At the LAK on r2SCAN geometries level, a Zn atom (bonded to 4 O; 2.96 Å from the defect) at interstitial H (charge +1; as a hydroxyl; nearest metals Zn at 2.5 Å, Ga at 2.7 Å, In at 2.8 Å, Zn at 2.9 Å and Zn at 3.0 Å) in amorphous InGaZnO$_4$ with a low mass density of 5.53 g cm⁻³ (remark: such values missed their lab check; a learned potential made the glass) shows a quadrupole coupling C_Q of ⁶⁷Zn of -24.5 MHz.